Calculated properties

formula  symmetry  theory  remark  net magnetic moment μ [Bohr magnetons per atom]
NaGaBr2F2  Cmcm  r²SCAN  -  0.0
Na11Pt2Au7  Cm  r²SCAN  -  0.0
MgO2H2(O2)  P21/c  r²SCAN  -  0.0
NiCoMnAs  P4/nmm  r²SCAN  -  1.4
CrSbTe$_{3}$  Pnma  r2SCAN+rVV10  -  0.0
Be$_{2}$LaH$_{7}$  P2$_{1}$  GGA-PBEsol  -  0.0
GaDy$_{2}$Ge$_{2}$  Immm  r²SCAN  4f moments left out  0.0
Nb$_{2}$InAcO$_{7}$  Amm2  r²SCAN  -  0.0
BaZnO$_{4}$  I$\bar{4}$2d  r²SCAN  -  0.0
Bi$_{2}$AuTm$_{3}$Nd$_{3}$  P$\bar{6}$2m  r²SCAN  4f moments left out  0.5
Bi$_{2}$Ge$_{2}$PoTe$_{4}$  P3m1  r2SCAN+D4  -  0.0
La2PI2  P-3m1  r2SCAN+rVV10  -  0.0
Mg$_{3}$TeO$_{6}$  R$\bar{3}$  GGA-PBE  -  0.0
Rb2LiLuF6  Fm-3m  HSE  -  0.0
chalcopyrite-type CuPN$_{2}$  -  HSEsol  -  0.0
Au$_{2}$FeMn  Fm$\bar{3}$m  r2SCAN+rVV10  -  0.0
Cu$_{2}$BaO$_{2}$  I4$_{1}$/amd  HSE  -  0.0
Pd$_{2}$MgLi  Fm$\bar{3}$m  GGA-PBE  -  0.0
VNbO$_{4}$  P2$_{1}$2$_{1}$2$_{1}$  r2SCAN+rVV10  -  0.3
Ti$_{5}$GeSi$_{2}$  Cmcm  GGA-PBE  -  0.0
RuMgPu₂  #139  GGA-PBE  -  0.0
CdRu$_{2}$La$_{2}$  P4/mbm  r²SCAN  -  0.1
Ni$_{4}$MnGe  C2/m  r2SCAN+rVV10  -  0.0
MoTeSe  R3m  r2SCAN+rVV10  -  0.0